cubic LaAuCu4 (space group F-43m), Cd_Au, sublattice concentration 1/4 by HSE -> D(E) averaged from about 0.4 eV below to about 0.4 eV above E_F 0.347 states/eV per atom
TaWSSe3 (space group P-3m1) by optB88-vdW -> D(E) averaged from about 0.4 eV below to about 0.4 eV above E_F 0.341 states/eV per atom
Ti4CrN5 (space group R-3m) by HSE -> D(E) averaged from about 0.4 eV below to about 0.4 eV above E_F 0.271 states/eV per atom, DOS spin polarization near E_F -11.80 %, largest local magnetic moment (spin contribution) 2.527 Bohr magnetons
trigonal Ti4Cr2C3N3 (space group P3m1), Cl_C (site 3 of 3), sublattice concentration 1/12 by GGA-PBEsol -> D(E) averaged from about 0.4 eV below to about 0.4 eV above E_F 0.409 states/eV per atom, DOS spin polarization near E_F 9.63 %, total magnetic moment per cell 12.38 Bohr magnetons, largest local magnetic moment (spin contribution) 2.041 Bohr magnetons
MoVSe2Te2 (space group Pm) by r2SCAN+rVV10 -> D(E) averaged from about 0.4 eV below to about 0.4 eV above E_F 0.420 states/eV per atom, DOS spin polarization near E_F -28.18 %, largest local magnetic moment (spin contribution) 1.060 Bohr magnetons
cubic ScAgZn2 (space group Fm-3m), Lu_Sc, sublattice concentration 1/8 by SOGGA11 -> D(E) averaged from about 0.4 eV below to about 0.4 eV above E_F 0.436 states/eV per atom
orthorhombic MgHfBi (space group Fmmm) by GGA-PBEsol -> D(E) averaged from about 0.4 eV below to about 0.4 eV above E_F 0.454 states/eV per atom
trigonal K2MgCoH6 (space group P-3), H_i^0, 30 atoms per supercell by HSE -> D(E) averaged from about 0.4 eV below to about 0.4 eV above E_F 0.160 states/eV per atom
tetragonal VCrRu2 (space group P4/mmm) by r2SCAN-L -> D(E) averaged from about 0.4 eV below to about 0.4 eV above E_F 1.105 states/eV per atom, DOS spin polarization near E_F 59.66 %, largest local magnetic moment (spin contribution) 2.543 Bohr magnetons, energy relative to the composition-weighted average of VRu and CrRu in their Pm-3m forms -57.31 meV/atom
BaPt2P (space group I41/amd), neutral Pt-on-P antisite, 32-atom cell by optPBE-vdW -> D(E) averaged from about 0.4 eV below to about 0.4 eV above E_F 0.343 states/eV per atom
WMo3P6As2 (space group Cm) by r2SCAN-L -> D(E) averaged from about 0.4 eV below to about 0.4 eV above E_F 0.199 states/eV per atom
tetragonal ZrTi3Ge2 (space group I4mm), V_Zr^0, 30 atoms per supercell by r²SCAN -> D(E) averaged from about 0.4 eV below to about 0.4 eV above E_F 1.018 states/eV per atom
YPdAl5 (space group P4/mmm) by GGA-PBEsol -> D(E) averaged from about 0.4 eV below to about 0.4 eV above E_F 0.315 states/eV per atom
Nb8Al (space group Fmmm), Zr substituting for Nb (next to 2 Al and 12 Nb), 12.5% Zr by GGA-PBEsol -> D(E) averaged from about 0.4 eV below to about 0.4 eV above E_F 1.096 states/eV per atom
Mn2PtNi9 (space group Cmmm), neutral C interstitial, 24-atom cell by optB86b-vdW -> D(E) averaged from about 0.4 eV below to about 0.4 eV above E_F 1.257 states/eV per atom, DOS spin polarization near E_F -1.64 %, total magnetic moment per cell 18.99 Bohr magnetons, largest local magnetic moment (spin contribution) 3.223 Bohr magnetons
orthorhombic Cs2PdAuO4 (space group Amm2), Cs_i^0, 32 atoms per supercell by r2SCAN+SOC -> D(E) averaged from about 0.4 eV below to about 0.4 eV above E_F 0.516 states/eV per atom